{"compound": "Bi₂Sb₂Se₃Te₃", "space_group": "#8", "method": "PBE+D3(BJ)", "formation energy [eV/atom]": -0.24}